Simulation summary

Compound	Method	Remark	Result
the reaction CCHCH2CCCH2CH2CHO* → CCHCH2CCCH2CH2CO* + H* on Ru(0001)	r2SCAN+rVV10//rev-vdW-DF2	the same calculation in rev-vdW-DF2 missed its lab check	activation barrier from the adsorbed reactant 0.23 eV
elementary step CH$_2$CO* + * → CH$_2$C* + O* on Mo(110)	optB88-vdW//rev-vdW-DF2	the same calculation in rev-vdW-DF2 missed its lab check	activation barrier from the adsorbed reactant 0.46 eV; energy of the transition state relative to the gas-phase reactant -2.33 eV